* NaLiTe (P4/nmm), (100) surface, 13.4 Å film: sX-LDA valence band maximum below the vacuum level 5.04 eV